DFT results

compound & method & remark & result \\
\hline
monolayer WSi$_{2}$N$_{4}$/Cr(110) & r²SCAN+rVV10 with HSE06 band edges & this method failed a lab check: a barrier's change between two contacts, against spectra & electron barrier 0.448 eV; hole barrier 2.25 eV \\
orthorhombic LaRh(010) on top of half-Heusler HoAuSn(110) & r²SCAN+rVV10 with HSE06 band edges & this method failed a lab check: a barrier's change between two metals on one substrate; 4f levels left out & electron barrier 0.119 eV; hole barrier -0.0785 eV \\
cubic YZn(110) on top of cubic C(110) & r²SCAN+rVV10 with HSE06 band edges & this method failed a lab check: a barrier's change between two metals on one substrate & electron barrier 4.39 eV; hole barrier 0.919 eV \\
P4/mmm NbIr(100) on P42/n Ag4SiO4(101) & r²SCAN+rVV10 with HSE06 band edges & this method failed a lab check: a barrier's change between two metals on one substrate & electron barrier 0.237 eV; hole barrier 1.56 eV \\
P21212 Pd7Se4(100) on P21/m TiS3(101), fit 2 & r²SCAN+rVV10 with HSE06 band edges & this method failed a lab check: a barrier's change between two metals on one substrate & electron barrier 0.439 eV; hole barrier 0.647 eV \\
tetragonal TaO$_{2}$(100) on top of orthorhombic MgGeN$_{2}$(010) & r²SCAN+rVV10 with HSE06 band edges & this method failed a lab check: a barrier's change between two metals on one substrate & electron barrier 2.23 eV; hole barrier 1.94 eV \\
YAs on AlP(110) & r²SCAN with HSE06 band edges & this method failed a lab check: a barrier's change between two contacts on one III–V crystal; this method failed a lab check: a barrier's change between two nitrides or other such compounds on Si or Ge & electron barrier 0.804 eV; hole barrier 1.45 eV \\
Heusler Co$_{2}$FeGa(110) on top of tetragonal BaTiO$_{3}$(110) & r²SCAN+rVV10 with HSE06 band edges & this method failed a lab check: a barrier's change between two metals on one substrate & electron barrier 0.0921 eV; hole barrier 3.19 eV \\
MoSi$_{2}$ on a BeTe(110) substrate & r²SCAN with HSE06 band edges & this method failed a lab check: a barrier's change between two contacts on one III–V crystal; this method failed a lab check: a barrier's change between two nitrides or other such compounds on Si or Ge & electron barrier 1.79 eV; hole barrier 0.620 eV \\
orthorhombic Mo$_{2}$C(010) on top of c-BN(110) & r²SCAN+rVV10 with HSE06 band edges & this method failed a lab check: a barrier's change between two metals on one substrate & electron barrier 3.26 eV; hole barrier 2.53 eV \\
R-3m Sb(01-15) on P-1 Mg2V2O7(001) & r²SCAN+rVV10 with HSE06 band edges & this method failed a lab check: a barrier's change between two metals on one substrate & electron barrier 0.555 eV; hole barrier 3.67 eV \\
Ti5Si3 on GaSb(001) & r²SCAN with HSE06 band edges & this method failed a lab check: a barrier's change between two contacts on one III–V crystal; this method failed a lab check: a barrier's change between two nitrides or other such compounds on Si or Ge & electron barrier 0.447 eV; hole barrier 0.0908 eV \\
orthorhombic Pt$_{2}$Ge$_{3}$(100) on top of hexagonal LiO(0001) & r²SCAN+rVV10 with HSE06 band edges & this method failed a lab check: a barrier's change between two metals on one substrate & electron barrier 3.11 eV; hole barrier 1.25 eV \\
hexagonal MnSb(10$\bar{1}$0) on top of orthorhombic ZrGeTe$_{4}$(010) & r²SCAN+rVV10 with HSE06 band edges & this method failed a lab check: a barrier's change between two metals on one substrate & electron barrier 0.556 eV; hole barrier 0.0823 eV \\
Al(001) on SrF2(111) (fluorite structure) & r²SCAN+rVV10 with HSE06 band edges & - & electron barrier 2.87 eV \\
monolayer GaTe/Co(0001) & r²SCAN+rVV10 with HSE06 band edges & this method failed a lab check: a barrier's change between two contacts, against spectra & electron barrier 0.573 eV; hole barrier 1.55 eV \\
fcc Cu(111) on top of tetragonal MgF$_{2}$(110) & r²SCAN+rVV10 with HSE06 band edges & this method failed a lab check: a barrier's change between two metals on one substrate & electron barrier 2.95 eV; hole barrier 6.68 eV \\
rhombohedral Bi$_{3}$Se$_{4}$(0001) on top of zinc-blende AlSb(111)B & r²SCAN+rVV10 with HSE06 band edges & this method failed a lab check: a barrier's change between two metals on one substrate & electron barrier 1.22 eV; hole barrier 0.332 eV \\
monoclinic Nb$_{2}$Se$_{3}$(10$\bar{1}$) on top of cubic BaF$_{2}$(110) & r²SCAN+rVV10 with HSE06 band edges & this method failed a lab check: a barrier's change between two metals on one substrate & electron barrier 4.33 eV; hole barrier 4.50 eV \\
P21/m MoTe2(001) on F-43m InAs(110) & r²SCAN+rVV10 with HSE06 band edges & this method failed a lab check: a barrier's change between two metals on one substrate & electron barrier 0.0215 eV; hole barrier 0.269 eV \\
fcc Pt(100) on top of tetragonal Cu$_{2}$S(101) & r²SCAN+rVV10 with HSE06 band edges & this method failed a lab check: a barrier's change between two metals on one substrate & electron barrier 0.701 eV; hole barrier 0.616 eV \\
MoSi2-type TaNi$_{2}$(110) on top of scheelite-type SrZnF$_{4}$(001) & r²SCAN+rVV10 with HSE06 band edges & this method failed a lab check: a barrier's change between two metals on one substrate & electron barrier 1.90 eV; hole barrier 5.76 eV \\
bcc Ta(110) on top of tetragonal Ga$_{2}$AsP(100) [zincblende (110)] & r²SCAN+rVV10 with HSE06 band edges & this method failed a lab check: a barrier's change between two metals on one substrate & electron barrier 0.978 eV; hole barrier 0.782 eV \\
P-3m1 ZrTe2(0001) on Fm-3m Cs2PbCl6(110) & r²SCAN+rVV10 with HSE06 band edges & this method failed a lab check: a barrier's change between two metals on one substrate & electron barrier 0.124 eV; hole barrier 2.30 eV \\